Computed values

transition-state theory on rev-vdW-DF2//r2SCAN+rVV10 gives aniline adsorbed on bare WC(0001), ending in W (10 Pa gas pressure, 0.88 nm² cell) (remark: not checked against measurements) a log10 of the equilibrium fractional coverage by the intact molecule, ignoring reactions (250 °C) of 0.0.
RPBE//rev-vdW-DF2 gives the bond scission step ScCl3* → ScCl2* + Cl* on the Al/Sc-terminated (111) facet of Al3Sc at an initial coverage of 10.3 H* per nm² (in-plane cell area 1.16 nm²) (remark: the barrier may be far too high, as the path may not begin at the reactant's lowest pose; the layer rearranges into a higher form than its reference, and a lower one may exist) an activation barrier from the adsorbed reactant of 0.88 eV, an energy of the transition state relative to the gas-phase reactant of -0.36 eV and an energy of the transition state less that on the clean surface, both relative to the gas of 0.75 eV.
DFT-PBEsol gives CaTiO3 (perovskite, 8 f.u.) with Nb-for-Ti substitution (×2) and Ca vacancy (×1) (stress-free P1 cell, most stable ordering found, pseudocubic frame with a ≤ b ≤ c, single-domain state at 0 K, strain held fixed) (remark: the same calculation in r2SCAN+rVV10 missed its lab check; the cell is polar, so this may be a frozen ferroelectric's response; r2SCAN+rVV10 overestimates undoped CaTiO3's permittivity) a mean static permittivity of 108, a static permittivity along a of 144, a static permittivity along b of 97.4 and a static permittivity along c of 81.7.
r2SCAN+rVV10 predicts that a 3-atom Ru nucleus on low-cristobalite SiO2(101) covered with 4.9 NH2 per nm² (lowest-energy 3D or upright configuration) (remark: may include a change of the surface itself; the surface is metastable, as it has a lower form) has a shortest Ru-Ru distance within the cluster of 2.36 Å, a shortest distance to a surface N atom of 2.30 Å, a net Bader charge on the cluster of -0.06 e, a net Hirshfeld spin moment on the cluster of 7.8 μB and an adhesion energy against the free cluster frozen in this shape (positive if bound) of 2.14 eV.
ωB97M-V//ωB97X-D3(BJ) predicts that the gas-phase ion-pair formation e⁻ + BF3(py) → BF2(py)⁺ + F⁻ + e⁻ (py: pyridine) (remark: not checked against measurements) has a thermochemical threshold energy at 0 K of 8.37 eV.
harmonic transition-state theory on optB88-vdW//rev-vdW-DF2 predicts that the reaction cyclo[CCCH2CHCHCCHCH]* + O* → cyclo[CCCHCHCCHCHCH]* + OH* on Rh(111) (remark: the same calculation in rev-vdW-DF2 missed its lab check on barriers) has a log10 of the forward rate constant in s⁻¹ (200 °C, per site at unit coverages) of 1.9, a log10 of the forward rate constant in s⁻¹ (300 °C, per site at unit coverages) of 3.9, a log10 of the forward rate constant in s⁻¹ (400 °C, per site at unit coverages) of 5.4 and a log10 of the backward rate constant in s⁻¹ (300 °C, per site at unit coverages) of 3.0.
RPBE on rescaled rev-vdW-DF2 geometries predicts that diffusion of subsurface N toward the W(110) surface (initial state: most stable site 2.15–4.3 Å deep, final state: most stable subsurface site down to 2.15 Å, moving atom: the most weakly adsorbed of 3 N per cell (5.3 nm⁻²), others remain adsorbed) (remark: not checked against measurements) has an overall barrier (without zero-point energy) of 1.15 eV.
rev-vdW-DF2 gives CH3CH* on γ-TiAl(110) with Al termination a shortest bond from adsorbate C to surface Al of 2.20 Å, a shortest bond from adsorbate C to surface Ti of 2.26 Å, a shortest bond from adsorbate H to surface Ti of 1.92 Å, a longest C-H bond length within the adsorbate of 1.16 Å and a C-C bond length within the adsorbate of 1.55 Å.
r2SCAN-D4//PBE0-D3(BJ) predicts that the gas-phase reaction W(NEtMe)5 → W(NHMe)(NEtMe)4 + C2H4 (remark: not checked against measurements) has a reaction enthalpy at 298 K of 74.4 kJ/mol.
DFT (r2SCAN) gives an O atom (bonded to 1 In, 1 Ga and 2 Zn at 1.90 to 2.27 Å) in amorphous phase of InGaZnO4 (270 K/ps quench) (pristine, quenched model 4) (remark: such values missed their lab check; a learned potential made the glass) a quadrupole coupling C_Q of ¹⁷O of -4.68 MHz and a field-gradient asymmetry η of 0.40.
DFT-PBEsol predicts that Ti3AlC2 (P63/mmc) (remark: not checked against measurements) has a Fermi surface area summed over both spins of 15.9 Å⁻², a mean Fermi velocity of 4.30 ×10⁵ m/s and a density of states at the Fermi level of 0.309 states/(eV atom).
r2SCAN+rVV10 on rev-vdW-DF2 geometries gives an ordered monolayer of the thiol C11H25NS (R-SH → RS* + H*, R = 11-aminoundecyl, H* on a surface anion) on pristine m-HfO2(-111) (remark: this kind of calculation missed its lab check; at one density or more, protons moved, so the layer isn't quite the equation's product) a packing density with the lowest energy per molecule (out of 2.29 and 4.58) of 2.29 molecules/nm².
DFT (r2SCAN) gives the (012) TB in monoclinic ZrO2 (remark: not checked against measurements; a lower structure may exist; may depend on the cell's size) a grain boundary energy of 1.494 J/m² and an excess volume per area of 0.44 Å.
a collision-limit estimate on r2SCAN-D4//PBE0-D3(BJ) with Lindemann falloff predicts that the gas-phase reaction Zn(C2H5)I → ZnI + C2H5 (remark: not checked against measurements) has a log10 of an upper bound on the rate constant in s⁻¹ (300 °C, in 100 Pa of N2) of -5.7.
DFT (r2SCAN) gives boron at the silicon position paired with a carbon interstitial in 4H-carborundum (P63mc) (4H polytype, charge 0, Cs symmetry, local vibrational mode: the highest of 5, shared by the defect's B and C) an isotope shift of the harmonic wavenumber (¹³C in place of ¹²C at the defect's C) of -27.6 cm-1 and an isotope shift of the harmonic wavenumber (¹⁰B in place of ¹¹B at the defect's B) of 32.4 cm-1.
r2SCAN+rVV10 predicts that lone molybdenum atom on a free-standing one-layer 1T-HfSe2 membrane with two Se vacancies, one in each face and as near each other as possible (transition state for permeation through the layer) (remark: the spin state depends on the k-mesh) has a Hirshfeld moment of Mo of 1.11 μB and a net spin moment of 0 μB.
r2SCAN ΔSCF on HSE06 geometries predicts that an O atom (bonded to 3 Al at 1.75 to 1.81 Å; 1.8 Å into the amorphous Al2O3 from the interface) in a stack of amorphous Al2O3 on amorphous SiO2 (remark: atoms' shifts narrowly missed their lab check; one small model of the interface) has a core-level O 1s binding-energy shift (relative to the mean line inside the amorphous Al2O3) of 0.51 eV.
RPBE//r2SCAN+rVV10 gives the reaction Al* + 3 F* + CH3CN(g) → Al vacancy + AlF3(CH3CN)(g) at a top Al atom (originally bonded to 5 F) on fivefold-coordinated site on the α-AlF3 (01-12) surface (surface area of 1.92 nm² per cell) (remark: not checked against measurements) an overall reaction energy per atom removed of 2.09 eV.
PBEsol ΔSCF on r2SCAN+rVV10 geometries gives a surface Al atom (bonded to 3 O, and to O of the adsorbate; 0.3 Å above the adsorbate-free surface's top heavy atom) beside intact adsorbed MeOH on clean (0001)-oriented α-Al2O3 surface (θ = 0.73 nm⁻²) a core-level Al 2p3/2 binding-energy shift (relative to the substrate's own line) of 0.05 eV.
transition-state theory with Eckart tunneling on PW6B95-D3(BJ)//ωB97X-D3(BJ) predicts that RhCl3 + SiH2 → Rh(SiH2Cl)Cl2 (insertion, gas phase) (remark: the same calculation in ωB97M-V missed its lab check on rates; in ωB97M-V at 300 °C it's limited by collisions, so only an upper bound; a ground state's spin is unsure; needs a change of spin, so may be far slower; overstated, as the saddle lies below the reactants; may be far slower at low pressure) has a log10 of the rate constant in cm³ molecule⁻¹ s⁻¹ (100 °C, singlet path, high-pressure limit) of -9.4, a log10 of the rate constant in cm³ molecule⁻¹ s⁻¹ (200 °C, singlet path, high-pressure limit) of -9.3, a log10 of the rate constant in cm³ molecule⁻¹ s⁻¹ (300 °C, singlet path, high-pressure limit) of -9.3 and a log10 of the rate constant in cm³ molecule⁻¹ s⁻¹ (400 °C, singlet path, high-pressure limit) of -9.2.
DFT (r2SCAN) gives polar orthorhombic (Pca21) HfO2 with 12.5% Ce on the cation sites, the dopants filling adjacent cation planes in turn, normal to the b axis (unstressed, Hf28Ce4O64 simulation cell, uniform polarization switching through a tetragonal intermediate structure) (remark: not checked against measurements) a switching barrier of 57.8 meV per formula unit, an energy of the reversed state relative to the start, with the dopants left in place of -0.1 meV per formula unit and a spontaneous polarization (half the charge switched along c) of 46.1 μC/cm².
RPBE//r2SCAN+rVV10 predicts that the reaction HfCl2* + 2 F* → Hf vacancy + HfF2Cl2(g) at a top Hf atom (originally bonded to already come out onto the surface, 6.3 Å from its site, and has 6 F) on fluorinated (-111) surface of monoclinic HfO2 with 18.3 F atoms per nm² (on a reconstructed surface, cell area 1.31 nm²) (remark: not checked against measurements; the surface has many rebuilt forms, and lower ones may exist; the surface is metastable, as it has a lower form) has a desorption energy of the etch product of 0.85 eV.
hybrid DFT (HSE06) gives the cobalt interstitial in tetragonal lead(II) titanate (P4mm) (remark: a lower state may be missing; less sure for a partly filled d or f shell; the host's gap is unsure; this method missed its lab check) a transition level above valence band (+3/+2) of 0.78 eV, a transition level below conduction band (+3/+2) of 2.36 eV, a transition level above valence band (+2/+1) of 2.07 eV and a transition level below conduction band (+2/+1) of 1.07 eV.
DFT-PBEsol predicts that Ru at the Cu(111)/bcc Ta(110) coincidence interface (area per solute 0.78 nm², surface cell ratio 14:10, relative rotation 10.2°, residual Ta strain 3.1% / -2.7%) (remark: the same calculation in r2SCAN missed its lab check; an idealized interface, with no sites tried inside the Ta; the conductor would break within itself first) has a Rice-Wang change in the work of separation per solute atom (negative if embrittling) (solute on the Cu fracture surface) of 1.31 eV.
DFT (r2SCAN) gives substitutional palladium in cubic metallic silver (Fm-3m) a relaxation volume (216-site supercell) of -3.0 Å³, a distance from the defect atom to the nearest Ag atom of 2.88 Å and a Bader charge of the Pd defect atom of -0.25 e.
optB88-vdW//rev-vdW-DF2 predicts that H loss from AlH(CH3)2* to give Al(CH3)2* and H* on the Al-terminated (001) facet of θ-CuAl2 already covered by 21.9 Cu adatoms per nm² (in-plane cell area 1.46 nm²) (remark: the same calculation in rev-vdW-DF2 missed its lab check on clean surfaces' barriers; the surface itself rearranges; the layer rearranges into a lower form than its reference; it may split as it lands; the layer has a lower arrangement that the search missed; the barrier may be too high, as the path starts above the reactants' lowest state; counts from the reactant's rearranged layer; the layer is metastable; the top lies below the separated reactants or products) has an activation barrier from the adsorbed reactant of 0.52 eV.
ωB97M-V/SMD//B3LYP-D4 gives the intermediate in the aqueous oxidation of the Si-H bond of SiH(GeH3)F-H (a cluster model of SiGe) by peracetic acid (3 further explicit waters, etchant at 1 mol/L, multistep oxidation; at this point: adduct) a Si-H Wiberg bond order (bond to the leaving group) of 0.88, an intrinsic atomic orbital charge on the central Si of 0.96 e, an intrinsic atomic orbital charge on the leaving H of -0.19 e and a Si-O Wiberg bond order (new bond) of 0.37.
r2SCAN-D4//ωB97X-D3(BJ) predicts that the product complex of the vapor-phase ligand redistribution NbF5 + Al(CH3)2Cl → NbClF4 + Al(CH3)2F (calculated as a singlet) (remark: not checked against measurements) has an enthalpy at 298 K relative to the separated reactants of -133.7 kJ/mol.
ωB97M-V//ωB97X-D3(BJ) gives the gas-phase ion-pair formation e⁻ + N(OH) → N⁺ + OH⁻ + e⁻ (remark: not checked against measurements) a thermochemical threshold energy at 0 K of 15.96 eV.
ωB97X-D3(BJ) predicts that the product complex of the vapor-phase ligand redistribution WO2Cl2 + Si2H6 → WH(O)2Cl + SiH3SiH2Cl (calculated as a singlet) has a Si-Cl distance (bond that the reaction forms) of 2.11 Å and a Si-Cl Mayer bond order (bond that the reaction forms) of 0.94.
DFT (r2SCAN) gives an O atom (bonded to 3 Ga; 2.79 Å from the defect) at an O vacancy (charge +2; the missing O was bonded to 3 Ga; nearest metals Ga at 2.6 Å, Ga at 2.8 Å, Ga at 2.8 Å, Ga at 3.0 Å and Ga at 3.2 Å) in Ga2O3 in the amorphous phase (remark: such values missed their lab check; a learned potential made the glass) a quadrupole coupling C_Q of ¹⁷O of 5.46 MHz and a field-gradient asymmetry η of 0.10.
DFT (r2SCAN) predicts that Pca2₁ Hf0.5Zr0.5O2 with 6.25% Y on cation sites, compensated by vacancies on 1.56% of O sites ((001) growth plane, -2% biaxial strain, disorder represented by a single quasi-random Hf15Zr15Y2O63 supercell) (remark: not checked against measurements) has a lattice constant a of 5.172 Å, a lattice constant b of 4.965 Å and a lattice constant c of 5.174 Å.